Calculated properties

Calculations on thermally driven ALD of rhodium on Rh(211) in [RhCp(η4-butadiene)]–O2–H2 ABC cycles (doses: 10 Pa for 2 s then 100 Pa for 10 s then 100 Pa for 10 s, with 5 s purges) with a mean-field microkinetic model on r²SCAN+rVV10//rev-vdW-DF2 (worse than guessing on published processes) (remark: this model missed its lab check; every site acts as a step edge in the model; the precursor already loosens a ligand as it lands; the model has no sink for the precursor's carbon, so any that stays limits growth; saturation is unsure, as dense layers rebuild the surface; the slab's lower magnetic state isn't used; self-limited growth) yield a net per-cycle Rh growth at 200 °C of 1.3 atoms/nm², a net per-cycle Rh growth at 300 °C of 2.7 atoms/nm² and a net per-cycle Rh growth at 400 °C of 2.3 atoms/nm².